Calculated properties

Task: estimate the DFT-r2SCAN result for Sc4Se2Te (#63).
Answer: volume-specific absorption cross-section σ_abs/V of a small sphere in H₂O (400–700 nm) 30 μm²/μm³ and volume-specific absorption cross-section σ_abs/V of a small sphere in H₂O (700–1350 nm) 7.5 μm²/μm³

Task: estimate the DFT-r2SCAN result for Ti2Pd3Au4 (C2/m).
Answer: volume-specific absorption cross-section σ_abs/V of a small sphere in H₂O (400–700 nm) 8.0 μm²/μm³ and volume-specific absorption cross-section σ_abs/V of a small sphere in H₂O (700–1350 nm) 3.6 μm²/μm³

Q: What does DFT-r2SCAN give for B2CoFe2 (#71)?
A: The volume-specific absorption cross-section σ_abs/V of a small sphere in H₂O (400–700 nm) is 15 μm²/μm³ and the volume-specific absorption cross-section σ_abs/V of a small sphere in H₂O (700–1350 nm) is 5.1 μm²/μm³.

Q: What does DFT-r2SCAN give for Mg2NiCu (Fm-3m)?
A: The volume-specific absorption cross-section σ_abs/V of a small sphere in H₂O (400–700 nm) is 17 μm²/μm³ and the volume-specific absorption cross-section σ_abs/V of a small sphere in H₂O (700–1350 nm) is 5.2 μm²/μm³.

Q: What does DFT-r2SCAN give for Co2MnNb (#225)?
A: The volume-specific absorption cross-section σ_abs/V of a small sphere in H₂O (400–700 nm) is 6.8 μm²/μm³ and the volume-specific absorption cross-section σ_abs/V of a small sphere in H₂O (700–1350 nm) is 5.1 μm²/μm³.

Q: What does DFT-r2SCAN give for Mg6PdPt (R-3m)?
A: The volume-specific absorption cross-section σ_abs/V of a small sphere in H₂O (400–700 nm) is 21 μm²/μm³ and the volume-specific absorption cross-section σ_abs/V of a small sphere in H₂O (700–1350 nm) is 4.0 μm²/μm³.

Task: estimate the DFT-r2SCAN result for ScMgCu4 (F-43m).
Answer: volume-specific absorption cross-section σ_abs/V of a small sphere in H₂O (400–700 nm) 19 μm²/μm³ and volume-specific absorption cross-section σ_abs/V of a small sphere in H₂O (700–1350 nm) 3.7 μm²/μm³

Q: What does DFT-r2SCAN give for Fe2Si7U3 (#65)?
A: The volume-specific absorption cross-section σ_abs/V of a small sphere in H₂O (400–700 nm) is 12 μm²/μm³ and the volume-specific absorption cross-section σ_abs/V of a small sphere in H₂O (700–1350 nm) is 3.9 μm²/μm³.

Task: estimate the DFT-r2SCAN result for Fe4Ti3Zn (#123).
Answer: volume-specific absorption cross-section σ_abs/V of a small sphere in H₂O (400–700 nm) 13 μm²/μm³ and volume-specific absorption cross-section σ_abs/V of a small sphere in H₂O (700–1350 nm) 6.3 μm²/μm³

Task: estimate the DFT-r2SCAN result for Mn2TaTi (#123).
Answer: volume-specific absorption cross-section σ_abs/V of a small sphere in H₂O (400–700 nm) 7.2 μm²/μm³ and volume-specific absorption cross-section σ_abs/V of a small sphere in H₂O (700–1350 nm) 5.6 μm²/μm³

Q: What does DFT-r2SCAN give for NdRh3Si2 (#191)?
A: The volume-specific absorption cross-section σ_abs/V of a small sphere in H₂O (400–700 nm) is 20 μm²/μm³ and the volume-specific absorption cross-section σ_abs/V of a small sphere in H₂O (700–1350 nm) is 3.9 μm²/μm³.

Q: What does r2SCAN+rVV10 give for Ba2CuNRh (#123)?
A: The volume-specific absorption cross-section σ_abs/V of a small sphere in H₂O (400–700 nm) is 23 μm²/μm³ and the volume-specific absorption cross-section σ_abs/V of a small sphere in H₂O (700–1350 nm) is 6.0 μm²/μm³.